## NiAl(110) (clean surface), reaction BuSH → SH* + C4H9* (BuSH = butanethiol), 0.92 nm² cell
r2SCAN+rVV10 results
Bader charge of the reacting Ni atom at the transition state: -1.32 e
Bader charge of the reacting C atom at the transition state: -0.06 e
Bader charge of the reacting S atom at the transition state: -0.49 e